First-principles data

| Compound | Symmetry | Case | Theory | Remark | Result |
|---|---|---|---|---|---|
| Cu/1T-HfSe2 monolayer with one upper-face Se monovacancy (one Cu atom, no substrate) | - | - | rev-vdW-DF2 on r2SCAN+rVV10 geometries | the same calculation in r2SCAN+rVV10 missed its lab check | adsorption energy at the most stable site, relative to the isolated atom (positive = bound) 3.31 eV; transition-state energy relative to the isolated atom, for passage through the sheet -2.27 eV; energy of the lowest-energy site referenced to the adatom on the pristine sheet -0.78 eV; energy of the penetration transition state referenced to the adatom on the pristine sheet 0.26 eV |
| one V atom on a free-standing 1H-NbS2 monolayer with a top-bottom S vacancy pair at the closest possible separation | - | - | RPBE on rev-vdW-DF2 geometries | the same calculation in r2SCAN+rVV10 missed its lab check; a lower state that displaces an atom of the sheet isn't counted; a site away from the opening is lower | adsorption energy at the most stable site, relative to the isolated atom (positive = bound) 4.58 eV; energy of the lowest-energy site referenced to the adatom on the pristine sheet 0.49 eV |
| aluminium (Al) | Fm-3m | F-N complex (off-center substitutional F at the Al site, interstitial N), pair at 2.72 Å in a cell of 108 lattice sites, no bridging host atoms, 3 Al in the first shell of F, 3 in that of N | PBEsol on rescaled r2SCAN geometries | not checked against measurements; takes r2SCAN's k-mesh correction, which is too large for this functional; may include binding to the vacancy beside F; the interaction reaches far, so further shells and periodic images may matter | binding energy (positive for attraction) -0.563 eV |
| Zr adatom on free-standing graphene with a 21.8° tilt grain boundary of pentagon-heptagon pairs | - | - | RPBE on r2SCAN+rVV10 geometries | the same calculation in r2SCAN+rVV10 missed its lab check | adsorption energy at the most stable site, relative to the isolated atom (positive = bound) 2.54 eV; transition-state energy relative to the isolated atom, for passage through the sheet 2.26 eV; energy of the lowest-energy site referenced to the adatom on the pristine sheet -1.15 eV; energy of the penetration transition state referenced to the adatom on the pristine sheet 3.64 eV |
| lone Sn atom on a substrate-free pristine GaS single layer | - | - | HSE06+rVV10 on r2SCAN+rVV10 geometries | the same calculation in r2SCAN+rVV10 missed its lab check | adsorption energy at the most stable site, relative to the isolated atom (positive = bound) 0.79 eV; transition-state energy relative to the isolated atom, for passage through the sheet 1.16 eV |
| isolated Ni atom on suspended pristine single-layer h-BN | - | - | HSE06+rVV10 on r2SCAN+rVV10 geometries | the same calculation in r2SCAN+rVV10 missed its lab check | adsorption energy at the most stable site, relative to the isolated atom (positive = bound) 0.23 eV; transition-state energy relative to the isolated atom, for passage through the sheet 5.65 eV |
| one Pt atom on free-standing monolayer graphene with a single C vacancy at 2% biaxial stretching | - | - | HSE06+rVV10 on r2SCAN+rVV10 geometries | the same calculation in r2SCAN+rVV10 missed its lab check | adsorption energy at the most stable site, relative to the isolated atom (positive = bound) 7.99 eV; transition-state energy relative to the isolated atom, for passage through the sheet -5.65 eV; energy of the lowest-energy site referenced to the adatom on the pristine sheet -6.24 eV; energy of the penetration transition state referenced to the adatom on the pristine sheet -3.90 eV |
| one Nb adatom on free-standing monolayer h-BN with a four-atom hole (one N and its three neighbours) whose 6 rim atoms each carry one H | - | - | RPBE on r2SCAN+rVV10 geometries | the same calculation in r2SCAN+rVV10 missed its lab check; a lower state that displaces an atom of the sheet isn't counted | adsorption energy at the most stable site, relative to the isolated atom (positive = bound) 0.45 eV; energy of the lowest-energy site referenced to the adatom on the pristine sheet 0.01 eV |